Simulation summary

Task: estimate the optB88-vdW//r2SCAN+rVV10 result for the reaction O-H* + WOCl4 → O-WOCl3* + HCl on amorphous Al2O3 surface bearing 7.2 OH groups per nm² (1.11 nm² cell) (remark: r2SCAN+rVV10 missed its lab check on barriers; a higher saddle may lie on the way; includes a surface proton's move; one patch of a glass that a learned potential made; other bonds change too; the slab has a lower form).
Answer: transition-state energy relative to the adsorbed state 0.39 eV

Q: What does PBEsol ΔSCF on r2SCAN+rVV10 geometries give for a Ge atom (bonded to 4 H) of intact adsorbed GeH4 on Mo(110), with half a layer of O in threefold hollows (2×1) (coverage 0.89 per nm²) (remark: not checked against measurements; a 3p hole stands in for the 3d one; at best metastable, as a reacted form is lower)?
A: The Ge 3d5/2 CLS relative to Ge coordinated to 4 H in an isolated GeH4 molecule, with the pre-adsorption surface work function added is -1.58 eV.

Q: What does PBEsol (partly with r2SCAN force constants) + T-matrix and Boltzmann transport give for yttrium incorporated on the carbon sublattice (YC) in β-CSi (charge +3, Y relaxed off the site, no free-carrier scattering, 1e20 defects/cm³) (remark: the same calculation in r2SCAN missed its lab check on dopants that give free carriers; the defect's scattering is probably a little low; from a small supercell, whose images affect the defect strongly)?
A: The mean phonon-defect scattering rate at 2 THz (force-constant perturbation only) is 0.70 ns⁻¹, the mean phonon-defect scattering rate at 3 THz (force-constant perturbation only) is 9.0 ns⁻¹, the mean phonon-defect scattering rate at 4 THz (force-constant perturbation only) is 210 ns⁻¹, the mean phonon-defect scattering rate at 6 THz (force-constant perturbation only) is 170 ns⁻¹, the mean phonon-defect scattering rate at 8 THz (force-constant perturbation only) is 210 ns⁻¹ and the mean phonon-defect scattering rate at 12 THz (force-constant perturbation only) is 190 ns⁻¹.

Q: What does ωB97X-D3(BJ) give for gaseous TaF5?
A: The μ_tot is 0.01 D.

Q: What does B2GP-PLYP-D3(BJ)//ωB97X-D3(BJ) give for the gas-phase dissociative ionization e⁻ + Et2S2 → CH3CH2SSCH2⁺ (rearranged) + CH3 + 2 e⁻ (parent molecule: diethyl disulfide) (remark: not checked against measurements)?
A: The Eth (thermochemical, 0 K) is 10.16 eV.

Q: What does r2SCAN+rVV10 give for the tetragonal (P42/nmc) phase of HfO2 doped with La on 6.25% of cation sites, with 1.56% of the O sites vacant for charge compensation (clamped to the polar phase's (001) plane at -1% biaxial strain, in its own lowest orientation, one quasi-random Hf30La2O63 cell) (remark: this method missed its lab check; the tetragonal cell is distorted, and is tetragonal only on average)?
A: The mean static dielectric constant at fixed strain is 27.0, the static κ normal to the film at fixed strain, in-plane fourfold axis is 33.7, the lowest eigenvalue of the clamped static dielectric tensor is 22.1, the intermediate principal value of the clamped static dielectric tensor is 25.0 and the largest principal low-frequency dielectric constant, clamped (fixed strain) is 33.9.

Q: What does r2SCAN on r2SCAN+rVV10 geometries give for reacted WOCl4 (split into Cl3OW (on Ir) and Cl (on Ir)) on clean Ir(111) (coverage 0.98 per nm²) (remark: other products may be lower)?
A: The electron work function (EWF) with adsorbate is 5.33 eV.

Task: estimate the r2SCAN+rVV10 result for one Ne atom on free-standing pristine monolayer 1T-HfS2 (at the transition state for passing through) (remark: bonds of the sheet break open; may not be converged).
Answer: strain energy of the sheet 2.55 eV

Q: What does rev-vdW-DF2 give for an adatom of oxygen on the NiSi(111) surface terminated by a mixed nickel–silicon layer (axes b < a < c, the most weakly bound atom of an adsorbed layer of 5.2 O atoms/nm² (4 per cell), with the others left on the surface, most stable site) (remark: the layer reconstructs the surface, and other reconstructions may be lower)?
A: The O height above the topmost atoms of the clean surface is 0.67 angstrom, the distance between O and the closest Si atom is 1.63 angstrom, the distance between O and the closest Ni atom is 1.90 angstrom, the nearest-neighbor O–O distance between this atom and the rest of the layer is 2.63 angstrom and the Bader effective charge of O is -1.32 e.

Task: estimate the transition-state theory with Eckart tunneling on ωB97M-V//ωB97X-D3(BJ) result for the formation of SiHI2 and HCl from SiH2I2 and a free Cl atom via gas-phase abstraction (remark: a lower saddle may exist; overstated, as the saddle lies below the reactants).
Answer: log10 rate constant (cm3 molecule-1 s-1, 100 °C, high-P limit) -11.1, log10 rate constant (cm3 molecule-1 s-1, 200 °C, high-P limit) -11.1, log10 rate constant (cm3 molecule-1 s-1, 300 °C, high-P limit) -11.2 and log10 rate constant (cm3 molecule-1 s-1, 400 °C, high-P limit) -11.2

Q: What does HISS give for the O-site N dopant in amorphous InGaZnO (In/Ga/Zn = 2/1/2) (at an O site originally bonded to Ga at 1.94 Å, Zn at 1.98 Å, Zn at 1.99 Å, In at 2.22 Å) (remark: a learned potential made the glass; not checked against measurements, and a related check on crystals missed; one site in one model)?
A: The O-vacancy filling reaction energy vs. ½N2 (q_empty = 0, q_filled = -1, EF at CBM, favorable below zero) is -1.01 eV and the O-vacancy filling reaction energy vs. ½N2 (q_empty = +2, q_filled = -1, EF at CBM, favorable below zero) is -1.73 eV.

Q: What does HSE06 (partly with r2SCAN force constants) + T-matrix and Boltzmann transport give for indium incorporated on the beryllium sublattice (InBe) in α-BeO (charge -1, no free-carrier scattering, 1e20 defects/cm³, averaged over directions) (remark: the same calculation in r2SCAN missed its lab check on dopants that give free carriers; the defect's scattering is probably a little low; from a small supercell, whose images affect the defect strongly)?
A: The lattice thermal conductivity κL at 300 K including only the force-constant perturbation of the defect is 138 W/mK.

Q: What does RPBE ΔSCF on r2SCAN+rVV10 geometries give for a Cl atom (bonded to 3 W of the surface; one of 2 alike) of reacted Cl2 (split into 2 × Cl (on W)) on clean W(110) (coverage 0.88 per nm²) (remark: not checked against measurements; other products may be lower)?
A: The Cl 2p3/2 core-electron binding energy shift (ΔCEBE) from Cl-bound Cl in Cl2 vapor, vacuum-referenced by adding the adsorbate-free surface's work function is -3.48 eV.

Q: What does rev-vdW-DF2 give for the surface reaction CH2N_ads → HCN_ads + H_ads on IrAl(110), Al/Ir termination?
A: The r(C···H) of the scissile bond in the transition structure is 1.39 angstrom, the TS imaginary mode frequency with a frozen slab (absolute value) is 434 cm-1, the q_Bader(ads) at the TS is -0.96 e and the ZPE correction to the forward barrier is -0.16 eV.

Task: estimate the RPBE//rev-vdW-DF2 result for *Mo(NH2)Cl → *MoCl + *NH2 on β-Mo2N(001) (Mo/N-terminated) (remark: this method puts whole depositions too far uphill; the program warned about an electronic state).
Answer: ΔEr (each adsorbed species calculated separately) 0.55 eV

Task: estimate the RPBE//rev-vdW-DF2 result for the reaction Pt(acac)2* → Pt(CH3C(O)CHC(CH2)O)(acac)* + H* on Si-terminated PtSi(011) (axes b < a < c) (acac: acetylacetonate) (remark: this method puts whole depositions too far uphill).
Answer: ΔEr (each adsorbed species calculated separately) -2.43 eV

Q: What does rev-vdW-DF2 give for WF2* → WF* + F* on the Si-terminated tetragonal WSi2(112) surface?
A: The r(W···F) of the scissile bond in the transition structure is 2.00 angstrom, the TS imaginary mode frequency with a frozen slab (absolute value) is 92 cm-1, the q_Bader(ads) at the TS is -0.22 e and the ZPE correction to the forward barrier is -0.01 eV.

Task: estimate the RPBE//r2SCAN+rVV10 result for the reaction SiCl4(g) → SiCl3* + Cl* (dissociative adsorption) at two neighbouring atoms of a step's edge (bare Si and bare Si) on otherwise H-passivated Si(001)-2×1 surface with non-rebonded SB steps (4.73 nm² cell) (remark: r2SCAN+rVV10 missed its lab check on barriers; a spin crossing wasn't calculated).
Answer: forward reaction barrier from the adsorbed state 1.14 eV, saddle-point energy relative to the separated reactants 1.39 eV, reverse activation energy 2.37 eV and max(Ej − Ei) over all states i and later states j of the reaction path 1.39 eV

Task: estimate the PBEsol ΔSCF on r2SCAN+rVV10 geometries result for a surface Ru atom (bonded to H and 9 Ru; level with the adsorbate-free surface's top heavy atom) beside reacted Hf(MeCp)2Me(OMe) (split into C13H17HfO (on Ru) and CH3 (on Ru)) on clean Ru(0001) (coverage 0.63 per nm²) (remark: its lab check passed, but had no case like this; other products may be lower).
Answer: Ru 3d5/2 binding energy (referenced to the Fermi level, calibrated to one measured line) 279.71 eV and Ru 3d5/2 CLS relative to the substrate component -0.28 eV

Q: What does LAK on r2SCAN geometries give for an O atom (bonded to 2 In and 1 Ga; 3.91 Å from the defect) at an O vacancy holding one H (charge -1; as H on metal; the missing O was bonded to 2 In and 1 Zn; nearest metals Ga at 1.1 Å, Zn at 1.8 Å, Zn at 2.0 Å, In at 3.3 Å and Zn at 3.4 Å) in amorphous In-Ga-Zn oxide (In:Ga:Zn = 3:1:1) (remark: such values missed their lab check; a learned potential made the glass; it may ionize in a larger cell; metals trap two of the electrons, and in HSE06 such forms are almost never as stable as charge +1)?
A: The oxygen-17 quadrupolar coupling C_Q is 5.16 MHz.

Q: What does HSE06 on r2SCAN+rVV10 geometries give for polar orthorhombic ZrO2 (space group 29) with a cation-site Ge fraction of 6.25% ((001) film at -3% biaxial strain, one quasi-random Zr30Ge2O64 cell, uniform polarization reversal through the tetragonal structure) (remark: not checked against measurements)?
A: The transition-state energy for polarization switching, relative to the initial polar state is 42.2 meV per formula unit.

Task: estimate the r2SCAN meta-GGA result for gallium on the nitrogen site (GaN) in wurtzite GaN [P6_3mc] (net spin 1 μB at charge +3 and 2 μB at charge +2, in a metastable form at charge +2) (remark: one charge is never the lowest (negative U)).
Answer: configuration coordinate displacement ΔQ for the +3/+2 transition 10.97 amu^½ Å and ΔR_max between charge states +3 and +2 1.21 angstrom

Task: estimate the scalar-relativistic r2SCAN result for the isolated neutral H–Pb diatomic system (lowest electronic state found, classical scattering by the repulsive part of the potential, by centre-of-mass energy) (remark: not checked against measurements).
Answer: momentum transfer cross-section σmt at a collision energy of 100 eV 1.30 Å², momentum transfer cross-section σmt at a collision energy of 300 eV 0.634 Å², momentum transfer cross-section σmt at a collision energy of 1000 eV 0.246 Å² and momentum transfer cross-section σmt at a collision energy of 3000 eV 0.0897 Å²

Q: What does B2GP-PLYP-D3(BJ)//ωB97X-D3(BJ) give for the gas-phase dissociative ionization e⁻ + PF3 → PF2 + F⁺ + 2 e⁻ (remark: not checked against measurements)?
A: The Eth (thermochemical, 0 K) is 22.89 eV.

Task: estimate the TASK result for a Si vacancy near the interface of SiO2 on the polar faces of 4H-SiC (3.2 Å into the 4H-SiC from interface 1, the Si face, (0001), of 4H-SiC against SiO2, at a site bonded to 4 C) (remark: one site in one model; the same calculation in HSE06 missed its lab check).
Answer: effective correlation energy U (negative for negative-U behavior), charge state -2 0.73 eV and effective correlation energy U (negative for negative-U behavior), charge state -3 0.53 eV

Task: estimate the HSE06 (relaxed in HSE06) result for N on O's site in amorphous In-Ga-Zn oxide (In:Ga:Zn = 5:1:6) (at an O site originally bonded to Ga at 1.83 Å, Zn at 1.90 Å, In at 2.20 Å) (remark: a learned potential made the glass; not checked against measurements, and a related check on crystals missed; one site in one model).
Answer: U_eff 0.04 eV

Q: What does PBE0-D3(BJ) on r2SCAN+rVV10 geometries give for one H2 molecule in amorphous SiO2 with one OH group to six Si (modelled as Si36O75H6) (at one cell's lowest site, centred 2.91 Å from the nearest atom of the undisturbed glass, closest contact H to H 2.71 Å) (remark: not checked against measurements; the glass is a bond-switching model)?
A: The binding energy of the dissolved species in the host (free gas as zero, negative if bound) is -0.15 eV.

Q: What does HSE06 on r2SCAN geometries give for an O atom (bonded to 3 In and 1 Ga; 3.70 Å from the defect) at an O vacancy (charge 0; the missing O was bonded to 3 In and 1 Zn; nearest metals Zn at 1.8 Å, In at 1.9 Å, In at 2.1 Å, In at 2.2 Å and In at 3.6 Å) in a-InGaZnO (In:Ga:Zn = 2:1:1) (remark: such values missed their lab check; a learned potential made the glass; includes a lasting rearrangement of the glass)?
A: The oxygen-17 quadrupolar coupling C_Q is -1.71 MHz.

Q: What does RPBE give for tungsten incorporated on the rhodium sublattice (WRh) in AlRh [Pm-3m] (remark: not checked against measurements)?
A: The ΔEf relative to the most stable W site (Rh-rich limit set by E_f = 0 for a native defect) is 0.96 eV, the ΔEf relative to the most stable W site (Al-rich limit set by E_f = 0 for a native defect) is 0.00 eV and the E_f − E_f,min for W sites at mid-range chemical potentials is 0.00 eV.

Q: What does DFT (PBEsol) give for a 6-atom W cluster on monolayer WS2 (unreacted with the surface) (remark: the same calculation in r2SCAN+rVV10 missed its lab check)?
A: The energy of the heaped or upright form less the flat-lying form is -3.57 eV.

Q: What does LAK on r2SCAN geometries give for an O atom (neighbours Zn at 1.88 Å (which has 4 O), Zn at 1.90 Å (4 O), Zn at 1.95 Å (4 O); 2.34 Å from the defect) at interstitial H (charge -1; as H on metal; nearest metals Ga at 1.6 Å, Zn at 2.0 Å, In at 2.7 Å, Zn at 3.0 Å and Zn at 3.3 Å) in a-InGaZnO (In:Ga:Zn = 4:2:3) (remark: such values missed their lab check; a learned potential made the glass; usually not the lowest form at this charge)?
A: The oxygen-17 quadrupolar coupling C_Q is -3.72 MHz and the EFG tensor asymmetry is 0.70.

Task: estimate the r2SCAN meta-GGA result for an O atom (bonded to 1 In and 3 Zn; 3.02 Å from the defect) at interstitial H (charge -1; as H on metal; nearest metals Zn at 1.6 Å, In at 2.1 Å, In at 3.1 Å, In at 3.6 Å and Zn at 3.6 Å) in amorphous In-Zn oxide (In:Zn = 2:1) (remark: not checked against measurements; a learned potential made the glass; usually not the lowest form at this charge; without the cell's charged background, about 0.2 eV higher per unit of positive charge; with the core hole its sign may differ).
Answer: O 1s BE shift (initial state only) vs. mean O BE of the defect-free film -0.07 eV and O 1s binding energy shift in the initial-state approximation, relative to the same atom without the defect -0.09 eV